{"formula": "InGaO3", "sg": "R32", "xc": "HSE06@PBE", "computed smallest direct gap [eV]": 3.040, "observed": "InGaO3 (β-Ga2O3 type, C2/m): band gap = 3.3 eV (approximate)"}